DFT results

Within an optimally tuned hybrid (PBE-based), TaLi5O5 [No. 12] is found to have a tuned share of exact exchange at short range of 29.7 % and a spread of the Wannier function that it's tuned on of 1.02 Å².
Ti8La7Sb8AsO48 [No. 143] was studied in hybrid DFT (HSE06), where its computed band gap equals 3.80 eV.
Al4PbBaB4O14 [No. 38] was studied in DFT (r2SCAN), where its energy of formation equals -2.87 eV/atom.
BiRbSe2 [No. 166] was studied in r²SCAN+rVV10, where its net moment equals 0.00 μB/atom.
ordered Rb0.5Li0.5BaHgSeSF [No. 12] was studied in hybrid DFT (HSE06), where its computed band gap equals 1.96 eV.
Within DFT (r2SCAN), Ti2Pb2BaO7 [No. 44] is found to have a volume of 14.2 Å³/atom.
Ca4Ga7AlO16 [Pm] was studied in DFT (r2SCAN), where its binding energy of a hydrogen-like donor equals 44.75 meV, its orbital radius of a hydrogen-like donor equals 13.2 Å and its static permittivity that screens a point charge equals 12.1.
Within r²SCAN+rVV10, Sc6O5F8 [No. 8] is found to have a bulk modulus of 49 GPa.
H in an interstitial position (H_{i}) in HgCu2GeTe2Se2 [No. 5] was studied in r²SCAN+rVV10, against HSE06's band edges, where its formation energy of interstitial H⁺ at the valence-band top equals 1.29 eV.
Within r²SCAN+rVV10, SnZnCs2Se4 [No. 13] is found to have a density of 4.59 g/cm³, an energy above competing phases of 9 meV/atom and a cohesive energy of 3.22 eV/atom.
YThBeAl2Si3 [P3m1] was studied in DFT (LDA), where its volume equals 18.7 Å³/atom.
Within DFT (r2SCAN), the (2-1-11) facet of Ag3O [No. 162] is found to have a work function of 4.96 eV.
Within DFT (r2SCAN), TaTiCN [No. 123] is found to have a volume of 10.4 Å³/atom.
Within DFT (r2SCAN), Heusler InPd2Sc [No. 225] is found to have a density of 8.88 g/cm³, an energy above competing phases of -49 meV/atom, a cohesive energy of 4.54 eV/atom and a states at Fermi level of 0.48 per eV per atom.
Co15Zn8LuS32 [No. 160] was studied in DFT (r2SCAN), where its net moment equals 0.00 μB/atom.
Within DFT (r2SCAN), Au2Rh3Sc [No. 164] is found to have a volume of 15.8 Å³/atom.
Within DFT-PBEsol, RhAcSi3 [No. 107] is found to have an energy of formation of -0.84 eV/atom.
Within hybrid DFT (HSE06), SnZnK2O4 [No. 82] is found to have an energy of formation of -1.57 eV/atom.
Ca4V2O9 [P21/c] was studied in r²SCAN+U, where its density equals 3.16 g/cm³ and its energy above competing phases equals 43 meV/atom.
H in an interstitial position (H_{i}) in Be2Si2C3 [No. 137] was studied in the study of a defect (r²SCAN, against HSE06's band edges), where its defect's formation energy in mid-gap, under the growth that favours it equals 1.55 eV.
The (100) facet of Ta3B2 [No. 127] was studied in DFT (r2SCAN), where its work function equals 4.15 eV.
Within HSE06+D3, BiCuMg [No. 216] is found to have an energy of formation of -0.21 eV/atom.
Mg14Rh6IrCu21 [P-1] was studied in DFT (r2SCAN), where its bulk modulus equals 119 GPa.
Within r²SCAN+rVV10, MoTeSe [No. 186] (elements: metals) is found to have an energy of the cheapest swap of two unlike atoms of 6.61 eV.